[r²SCAN-D4/SMD//B3LYP-D4] aqueous Si-Cl scission on post-halogen-etch Si (Si(SiH3)3-Cl cluster) with F⁻ as the attacking species, 2 extra explicit H2O, [etchant] = 1 M, associative pathway (remark: this method missed its lab check; no saddle was found, so a constrained structure stands in for it): ΔG‡(TS2) with respect to the separated reactants for Si–Cl bond scission at 25 °C = -31.2 kJ/mol
[PBEsol on HSE06 geometries] α-aluminum oxide, silicon–carbon complex (Si_Al–C_Al), charge +1, spin 1/2, about C3 symmetry, nucleus: Si with 6 O at 1.77 to 1.87 Å, part of the defect, 3.58 Å from the atom with the most spin (remark: the isotropic part lacks core polarization): ²⁹Si isotropic hf coupling (A_xx + A_yy + A_zz)/3 = -1.27 MHz, axial component b of the ²⁹Si hyperfine tensor (A∥ = a + 2b) = -0.25 MHz
[rev-vdW-DF2] Co(acac)3 adsorbed on Si-terminated CoSi2(111) precovered with 2.0 N(CH3)2 per nm², 1.49 nm² cell, acac: acetylacetonate (remark: this method missed its lab check on clean surfaces): energy of adsorption (negative = exothermic) = -0.96 eV
[LAK on r²SCAN+rVV10 geometries] Se-substituted 2H-WS2 (P63/mmc, 1% of S replaced, N_Se = 3.7×10²⁰ cm⁻³), layered bulk crystal, periodic neutral dopants, pristine r2SCAN+rVV10 cell, no SOC (remark: not checked against measurements): conduction band velocity normalized to the undoped band's at the level one electron per dopant would reach (corrected for the dopant array's band folding) = 1.01, unfolded conduction band (CB) weight at the Fermi level for an electron density equal to the dopant density = 100 %, contribution of selenium orbitals to the conduction band at the hypothetical Fermi surface for one electron per dopant = 0.4 %, site-projected conduction-band weight (replaced atom, before doping, at the level reached with one electron per dopant) = 0.3 %
[r2SCAN] amorphous indium gallium zinc oxide with an atomic ratio of In:Ga:Zn = 2:1:1, O atom (bonded to 3 In and 1 Ga; 2.60 Å from the defect) at an O vacancy holding two H (charge 0; as two H on metals; the missing O was bonded to 1 In, 2 Ga and 1 Zn; nearest metals Ga at 1.7 Å, Zn at 1.8 Å, In at 2.2 Å, Ga at 3.1 Å and In at 3.7 Å) (remark: not checked against measurements; a learned potential made the glass; with the core hole its sign may differ): O 1s binding energy shift in the initial-state approximation, relative to the O mean in the pristine film = 0.94 eV, initial-state O 1s core-level binding energy shift relative to the same atom in the defect-free structure = -0.14 eV
[RPBE//rev-vdW-DF2] the reaction Rh(acac)(CO)2* → Rh(CO)2* + acac* on Rh(111) precovered with 15.9 Zn per nm², 1.57 nm² cell, acac: acetylacetonate (remark: the saddle is mainly another motion than the bond's breaking): transition-state energy referenced to the vapour-phase reactant = 1.06 eV
[r²SCAN+rVV10] hydroxylated bixbyite In2O3(111) with 3.4 bridging OH/nm², reaction OH* + H2S → SH* + H2O (surface group's replacement), surface cell area 1.78 nm² (remark: the product isn't quite the equation's): zero-point correction to ΔE_rxn, from the separated reactants to the separated products = 0.06 eV
[r²SCAN with HSE06 band edges] cubic zinc sulphide, phosphorus on the sulfur site, best-case growth conditions for incorporation, μ_P = -0.4 eV and μ_S = -1.77 eV with the elemental standard states as zero (remark: not checked against measurements): energy of formation for net charge -1 with the electron chemical potential at the VBM = 2.32 eV, defect formation enthalpy with the Fermi energy at midgap = 0.63 eV
[r²SCAN+rVV10] otherwise H-passivated (110) surface of Si, band of the twist of SiH2 bonded to C and Ge (mixed with the rock of CH3 bonded to Si; one mode per cell) at the reacting site after the step SiH3CH3(g) → SiH2CH3* + H* (at two bonded surface atoms (bare Ge and bare Ge)), 1.3 nm² supercell (remark: not checked against measurements; the product may have lower forms): integrated IR absorption intensity per cell, polarised along the surface normal = 0.5 km/mol
[r²SCAN ΔSCF] amorphous indium gallium zinc oxide with an atomic ratio of In:Ga:Zn = 4:1:1, O atom (neighbours In at 2.12 Å (which has 6 O), In at 2.16 Å (6 O), In at 2.17 Å (6 O), In at 2.26 Å (5 O)), defect-free, melt-quenched sample 5 (remark: not checked against measurements; a learned potential made the glass): O 1s core-level shift (CLS) from the mean O binding energy in the pristine film = 0.10 eV
[r2SCAN] non-crystalline In-Ga oxide of metal composition In:Ga = 1:2, In atom (neighbours O at 2.15, 2.24, 2.25, 2.26 and 2.33 Å; H at 1.77 Å; nearest metal Ga at 3.29 Å; 1.77 Å from the defect) at interstitial H (charge -1; as H on metal; nearest metals In at 1.8 Å, Ga at 2.3 Å, Ga at 2.5 Å, In at 3.0 Å and In at 3.1 Å) (remark: such values missed their lab check, which had only other elements; a learned potential made the glass; usually not the lowest form at this charge; the sign means little, as η is near 1): ¹¹⁵In quadrupolar coupling constant C_Q = 264 MHz, electric field gradient asymmetry parameter = 0.94
[RPBE on r²SCAN geometries] TiSi [Pnma], Mo on Ti's site (remark: not checked against measurements): dissolution energy of Mo with elemental bulk Mo and Ti as reference states = 0.99 eV
[PBEsol ΔSCF on r²SCAN+rVV10 geometries] Pt(111) surface with a 1/4 ML (2×2) oxygen overlayer in fcc hollow sites, C atom (in C9H15Pt; bonded to H, 2 C and Pt, and to Pt of the surface) of the adsorbed product of the step Pt(MeCp)Me3 → C9H15Pt* + H* (Pt(MeCp)Me3 dissociates at a C-H bond of the ring's methyl), θ = 0.94 nm⁻² (remark: its lab check passed, but had no case like this; the program warned about the relaxation's electronic state; the product may have lower forms): BE(C 1s) relative to the Fermi edge with single-line experimental calibration = 284.23 eV
[optB86b-vdW on r²SCAN geometries] orthorhombic zirconium disilicide (ZrSi2) [No. 63], Ga dissolved, chemical potentials bounded by the elemental phases or spontaneous vacancy formation, competing compounds not considered (remark: not checked against measurements): equilibrium activation energy for diffusion by the interstitial mechanism, relative to its most stable site (Zr-rich limit) = 4.97 eV, equilibrium activation energy for diffusion by the interstitial mechanism, relative to its most stable site (Si-rich limit) = 3.96 eV
[PBEsol] amorphous SiO2 slab bearing 4.1 OH per square nanometer of surface, band of the bend of OH bonded to Si (mixed with the Si-O stretch of OH bonded to Si; motion of the slab's own bonds; the 3rd highest in wavenumber of 3 such; one mode per cell) at the reacting site before the step (O)2Hf(NEtMe)2* + H2O → (O)2Hf(NEtMe)(OH)* + HNEtMe (earlier: Hf(NEtMe)4 binds at O-H and loses NEtMe as HNEtMe, then the grafted group loses NEtMe as HNEtMe to another O-H), 1.5 nm² supercell (remark: not checked against measurements; one small patch, and a learned potential made the glass; less sure, as it couples to atoms that were held): integrated IR absorption intensity per cell, polarised along the surface normal = 0.2 km/mol
[r2SCAN] monoclinic hafnia, yttrium–fluorine complex (Y_Hf–F_O), minimum-energy configuration at every charge state (remark: the supercell may bias an open shell's anisotropy; not checked against measurements): linear strain dependence of the formation energy under in-plane biaxial tension on (001), defect charge -1, Fermi level pinned at the valence band edge = -149 meV/%, strain coefficient of the formation energy for uniaxial stress along [100], tension positive, charge state q = -1, E_F = VBM = -109 meV/%
[r²SCAN+rVV10] a shorted capacitor of wurtzite Zn0.67Mg0.33O (0001) between Rh-ended RhAl(001) electrodes, 8 cation planes thick, ordered alloy with zigzag chains of the rarer cation, CsCl-type RhAl strained to fit the film, abrupt single-domain model, at the interface that the polarization points away from (remark: not checked against measurements; the electrode is strained by up to 5.8%): areal density of contacts between oxygen in the film and rhodium in the electrode = 11.0 per nm², length of the shortest contact between oxygen in the film and rhodium in the electrode = 2.08 angstrom, average O(film)–Rh(electrode) contact distance = 2.14 angstrom, areal density of contacts between zinc in the film and rhodium in the electrode = 9.8 per nm², length of the shortest contact between zinc in the film and rhodium in the electrode = 2.77 angstrom, average Zn(film)–Rh(electrode) contact distance = 2.98 angstrom
[r²SCAN on HSE06 geometries] MgO [Fm-3m], F on O's site next to a vacancy of Mg, charge +2, spin 3/2, about C2v symmetry, nucleus: Mg with 6 O at 2.00 to 2.25 Å, 2.25 Å from the atom with the most spin, mean of 2 alike (remark: HSE06, which gave the structure, may spread the hole too far; the isotropic part lacks core polarization): ²⁵Mg isotropic hyperfine coupling constant = 1.50 MHz, anisotropic ²⁵Mg hyperfine coupling constant b (A∥ = a + 2b) = -0.20 MHz
[DD-r²SCAN] gallium(III) arsenide (GaAs), molybdenum on the gallium site, net magnetization 1 μB (q = 0), 0 μB (q = -1) (remark: the spin is unsure; such values missed their lab check): full width at half maximum of the emission band at 0 K for hole capture at charge -1 = 0.09 eV
[optB88-vdW//rev-vdW-DF2] Si2Cl6/C54-TiSi2(111) (Si termination, F precoverage 13.2 nm⁻²), 1.36 nm² surface supercell (remark: the same calculation in rev-vdW-DF2 missed its lab check on clean surfaces; the surface itself rearranges; the layer rearranges into a lower form than its reference; the layer has a lower arrangement that the search missed; the search may have missed a lower arrangement of the layer; may include a further rebuilding of the surface; the layer is metastable): energy of adsorption (negative = exothermic) = -0.65 eV, E_ads − E_ads(clean surface), positive if weaker = -0.01 eV
[HSE06] cubic La2O3 [Ia-3], interstitial W, with the pure elements as reservoirs (remark: a lower state may be missing; an unsure finite-size correction; a hybrid suits this metal reservoir poorly; not checked against measurements): energy of formation for net charge +6 with the electron chemical potential at the VBM = -11.99 eV
[rev-vdW-DF2] the reaction (EtCp)* → cyclo[C(CH2CH2)CHCHCHCH]* + H* on Al/Ru-terminated RuAl(110) (remark: this method missed its lab check): activation barrier relative to the adsorbed reactant = 0.50 eV
[r²SCAN+rVV10//rev-vdW-DF2] the reaction SiH3CH3* → CH3* + SiH3* on Si-terminated NiSi2(111) precovered with 1.7 PF3 per nm², 1.15 nm² cell (remark: the same calculation in rev-vdW-DF2 missed its lab check on clean surfaces' barriers; it binds differently on the clean surface): transition-state energy relative to that on the clean surface, both referenced to the gas phase = -0.01 eV
[HSE06] wurtzite AlN [P63mc], Sc on Al's site next to a vacancy of N, charge -1, spin 1, about Cs symmetry, nucleus: N with 4 Al at 1.87 to 1.93 Å, 3.56 Å from the atom with the most spin, mean of 4 alike: principal component of A(¹⁴N) with the smallest absolute value = 10.1 MHz, ¹⁴N principal hyperfine coupling constant (middle by magnitude) = 10.2 MHz, principal ¹⁴N hyperfine coupling constant of largest magnitude = 13.7 MHz, core-polarization contribution to the ¹⁴N isotropic hyperfine coupling constant = -0.94 MHz